{"compound": "wurtzite-structure GaN containing 25 at.% magnesium and 25 at.% silicon relative to total cations", "system": "σ = 0, monodomain, single SQS configuration, Ga24Mg12Si12N48", "method": "DFT-r2SCAN", "remark": "the same calculation in r2SCAN+rVV10 missed its lab check", "piezoelectric constant d33 [pm/V]": 4.0, "piezoelectric constant d31 [pm/V]": -1.8, "piezoelectric constant d15 [pm/V]": -2.6, "piezoelectric constant d33,f of a clamped film (along c) [pm/V]": 2.99}
{"compound": "polar o-ZrO2 with 18.8% of the cations replaced by Tm and 4.69% of the O sites left vacant as compensation", "system": "unstressed, one Zr26Tm6O61 special quasi-random structure, single-domain, long axis labelled 1, positive 3 along the polarization relative to the fluorite parent phase", "method": "DFT-r2SCAN", "remark": "not checked against measurements; the polar phase is strongly distorted; functionals disagree widely", "piezoelectric constant d33 [pm/V]": 1.4, "piezoelectric constant d33,f of a clamped film (along c) [pm/V]": 0.64}
{"compound": "wurtzite Ga0.75Sc0.25N with O on 6.25% of the anion sites and compensating vacancies on 2.08% of the cation sites", "system": "stress-free, one quasi-random Ga35Sc12N45O3 cell, single domain", "method": "r²SCAN+rVV10", "remark": "this method missed its lab check", "piezoelectric constant d33 [pm/V]": 9.9, "piezoelectric constant d31 [pm/V]": -4.1, "piezoelectric constant d15 [pm/V]": -3.8, "piezoelectric constant d33,f of a clamped film (along c) [pm/V]": 6.10}
{"compound": "polar orthorhombic (Pca21) Hf0.5Zr0.5O2 with Ce on 6.25% of the cation sites", "system": "stress-free, one quasi-random Hf15Zr15Ce2O64 cell, single domain, axis 1 the long one and 3 along the polarization as counted from fluorite", "method": "DFT-HSE06", "remark": "not checked against measurements", "piezoelectric constant d33 [pm/V]": -1.8, "piezoelectric constant d31 [pm/V]": -4.1, "piezoelectric constant d32 [pm/V]": -2.0, "piezoelectric constant d15 [pm/V]": -3.6, "piezoelectric constant d24 [pm/V]": 6.5, "piezoelectric constant d33,f of a clamped film (along c) [pm/V]": -3.54}